DFT results

Formula & Symmetry & Case & Method & Remark & Result \\
\hline
ZnNi$_5$Sc$_4$ & P4/mmm, tetragonal & neutral interstitial C, periodic cell with 40 atoms & r2SCAN+rVV10 & doubtful: the cells may differ in a second way, such as a distortion that only some of them made, so their differences needn't come from the stated change & DOS near E$_F$ (about ±0.4 eV) 0.559 states/eV per atom \\
TiMnRuAl & F-43m & Mo substituting for Mn, 1 in 8 & PBEsol & - & energy of substitution 1.07 eV \\